Simulation summary

compound	system	method	remark	oxygen-17 quadrupolar coupling C_Q [MHz]
a-InGaZnO<sub>4</sub> (low density, 5.53 g/cc)	O atom (bonded to 3 In and 1 Ga; to 3 In without the defect; 3.04 Å from the defect) at an O vacancy holding one H (charge +1; as H on metal; the missing O was bonded to 3 Ga and 1 Zn; nearest metals Ga at 2.1 Å, Zn at 2.2 Å, Ga at 2.4 Å, Ga at 2.5 Å and Ga at 3.1 Å)	LAK on r2SCAN geometries	such values missed their lab check; a learned potential made the glass; the structure isn't a minimum in HSE06	2.19